Simulation summary

LDA (VWN)+SOC gives In2Te3 (R-3m) an electronic DOS in a window of about ±0.2 eV centered on the Fermi energy of 0.293 states/eV per atom.
GGA-PBEsol predicts that a C-for-B substitution (C_B) in V5B2Si T2 phase (12.5% C substitution) has an electronic DOS in a window of about ±0.4 eV centered on the Fermi energy of 0.412 states/eV per atom.
GGA-PBEsol gives an As-for-Si substitution (AsSi) (site 2 of 2) in SnGe5Si2 (P3m1) (substituted fraction x = 1/8) an electronic DOS in a window of about ±0.4 eV centered on the Fermi energy of 0.147 states/eV per atom.
PET-OMat-S+D3(BJ) (machine-learned potential) gives In2GaSe2S (Cm) a mean atomic volume of 26.8 Å^3/atom.
GGA-PBEsol gives neutral Li in an interstitial position (Li_i) in sinoite (disilicon dinitride oxide) (30-atom host supercell) a maximum host-atom displacement of 0.262 angstrom.
rVV10 predicts that a 2D form of BP (boron monophosphide) (P63/mmc) (2 monolayers) has a m_e* of 0.09 m0.
SevenNet-l3i5 (machine-learned potential) predicts that MgZnLa4O8 (Cmmm) has a formation energy of -2.96 eV atom⁻¹.
MACE-MPA-0 (machine-learned potential) predicts that AgCu3O2 (R-3m) has a bulk modulus B of 72 GPa.